At the HSE06 level, Cr on Si's site in 4H-SiC (P63mc) (4H polytype, charge -2, spin 2, on the quasi-cubic site of Si, about C3v symmetry, nucleus: C with 3 Si at 1.83 Å and 1 Cr at 2.05 Å, 2.05 Å from the atom with the most spin) shows a smallest-magnitude principal value of the ¹³C hyperfine tensor of -12.2 MHz, a ¹³C hyperfine tensor eigenvalue with the second-largest absolute value of -12.2 MHz, a ¹³C hyperfine tensor eigenvalue with the largest absolute value of -12.4 MHz and a core spin-polarisation contribution to the ¹³C Fermi contact term of 1.43 MHz.